Calculated properties

With r²SCAN, we obtain for an O atom (bonded to 1 In and 2 Ga; 2.20 Å from the defect) at an O vacancy (charge 0; the missing O was bonded to 2 In and 1 Ga; nearest metals In at 1.7 Å, In at 1.8 Å, Ga at 2.4 Å, Ga at 3.5 Å and In at 3.7 Å) in non-crystalline InGaZnO4 formed by cooling at 270 kelvin per picosecond (remark: such values missed their lab check; a learned potential made the glass; includes a lasting rearrangement of the glass) a ¹⁷O quadrupole coupling constant (C_Q) of 5.41 MHz and an electric field gradient asymmetry parameter of 0.46.
With r²SCAN ΔSCF on r²SCAN+rVV10 geometries, we obtain for a surface Ti atom (bonded to 4 O, and to N of the adsorbate; 1.5 Å below the adsorbate-free surface's top heavy atom) beside the adsorbed product of the step OH* + aniline → NHPh* + H2O on hydroxylated anatase TiO2(001), with 4.7 terminal OH per nm² (coverage 0.78 per nm²) (remark: the real surface's full reconstruction is left out; the product may have lower forms; less sure for a transition metal in a compound) a titanium 2p3/2 core-electron binding energy shift (ΔCEBE) from the same level in the substrate of -1.13 eV, a Ti 2p3/2 BE shift from the substrate line (initial-state part only) of -0.99 eV and a screening component of the substrate-referenced titanium 2p3/2 binding-energy shift of -0.14 eV.
With CCSD(T)//ωB97X-D3(BJ), we obtain for gaseous BOCl (name: chlorooxoboron) (remark: not checked against measurements) a first vertical ionization energy of 12.86 eV, an adiabatic ionization energy (AIE) of 12.50 eV, an adiabatic electron affinity EA_ad of 0.14 eV and a vertical detachment energy of the anion of 1.71 eV.
With HSE06 on r²SCAN geometries, we obtain for an In atom (bonded to 5 O at 2.05 to 2.15 Å) in a-InGaZnO (In:Ga:Zn = 10:1:1) (sample 4, generated by quenching, no defect introduced) (remark: such values missed their lab check, which had only other elements; a learned potential made the glass) a ¹¹⁵In quadrupolar coupling constant C_Q of 207 MHz.
With r²SCAN+rVV10//rev-vdW-DF2, we obtain for the reaction Ru(EtCp)2* + O* → Ru(cyclo[C(CHCH3)CHCHCHCH])(EtCp)* + OH* on Ru(10-11) (remark: the same calculation in rev-vdW-DF2 missed its lab check; a lower path, on which other bonds change too, may exist; the barrier may be too low, as DFT didn't follow the whole path) an activation energy relative to the separately adsorbed reactants of 1.59 eV.
Calculations on Zr on Mo's site beside an adatom of H in free-standing monolayer 2H-MoS2 with r²SCAN+rVV10 (remark: the same atoms are lower as another defect; such values missed their lab check) yield an E(+/0) - E_VBM of -0.21 eV, an E_CBM - E(+/0) of 1.98 eV, a (+1/0) charge transition level relative to the vacuum level of -6.37 eV, an E(0/-) - E_VBM of 0.70 eV, an E_CBM - E(0/-) of 1.07 eV and a (0/-1) charge transition level relative to the vacuum level of -5.46 eV.
With optB88-vdW//r²SCAN+rVV10, we obtain for the reaction [C4H9O3P]H* + Hf(OtBu)4 → [C4H9O3P]Hf(OtBu)3* + tBuOH (Hf(OtBu)4 = tetrakis(tert-butoxo)hafnium) at a full inhibitor layer of butylphosphonic acid (bound by BuPO3H2 + OH* → PC4H10O3* + H2O; 3.4 per nm²), less one molecule per cell, on a-SiO2 with an OH site density of 4.1 sites/nm² (1.45 nm² surface unit cell) (remark: not checked against measurements; a chelated product may be lower; one patch of a glass that a learned potential made; the slab has a lower form) an E(adsorbed products) − E(separated reactants) of -2.50 eV and a ΔE_rxn (separated reactants → separated products) of -1.57 eV.
With DD-PBE0, we obtain for a single Cl-for-O substitution in an amorphous oxide with cation composition In:Ga:Zn = 1:3:2 (O site originally coordinated by two Ga at 1.84 and 1.85 Å and one Zn at 1.99 Å) (remark: a learned potential made the glass; not checked against measurements; one site in one model) an energy of reaction of ½Cl2 with the oxygen vacancy of charge 0 to give a filled site of charge +1 (Fermi level at the bottom of the conduction band, negative if energetically favourable) of -0.78 eV and an energy of reaction of ½Cl2 with the oxygen vacancy of charge +2 to give a filled site of charge +1 (Fermi level at the bottom of the conduction band, negative if energetically favourable) of -2.73 eV.
With r²SCAN+rVV10, we obtain for a vacancy of Se beside a vacancy of Se in the same plane in free-standing monolayer 2H-MoSe2 (remark: not checked against measurements) a charge-neutral formation energy relative to the elemental solid of Se of 5.63 eV, a zero-charge formation energy in Mo-rich growth conditions of 3.58 eV and a zero-charge formation energy in Se-rich growth conditions of 5.63 eV.
With ωB97M-V//ωB97X-D3(BJ), we obtain for gaseous GaMe3(OH2) (name: aquatrimethylgallium) (remark: the ion is at best metastable) a contribution of gallium 4p atomic orbitals to the molecular orbital holding the excess electron in the dissociated anion of 47 %, a contribution of gallium 4s atomic orbitals to the molecular orbital holding the excess electron in the dissociated anion of 14 %, a contribution of hydrogen 1s atomic orbitals to the molecular orbital holding the excess electron in the dissociated anion of 12 %, a contribution of carbon 2p atomic orbitals to the molecular orbital holding the excess electron in the dissociated anion of 7 %, an excess-electron MO character beyond the occupied free-atom AO shells in the dissociated anion of 12 % and a root-mean-square radius of the orbital occupied by the excess electron in the dissociated anion of 2.3 angstrom.
With ωB97M-V//ωB97X-D3(BJ), we obtain for the gas-phase dissociative ionization e⁻ + ZnEt(iBu) → Zn(iBu) + C2H5⁺ + 2 e⁻ (remark: not checked against measurements) a thermochemical threshold at 0 K of 10.84 eV.
With HSE06 on r²SCAN geometries, we obtain for an O atom (bonded to 2 Ga and 1 Zn; 2.96 Å from the defect) (the lower in coupling of 2 such) at an O vacancy holding one H (charge +1; as H on metal; the missing O was bonded to 1 Ga and 3 Zn; nearest metals Zn at 1.7 Å, Zn at 1.8 Å, Zn at 2.6 Å, Ga at 3.2 Å and Ga at 3.2 Å) in amorphous gallium-zinc oxide (1:1 Ga:Zn) (remark: such values missed their lab check; a learned potential made the glass; includes a lasting rearrangement of the glass; the sign means little, as η is near 1) a ¹⁷O quadrupole coupling constant (C_Q) of -5.37 MHz.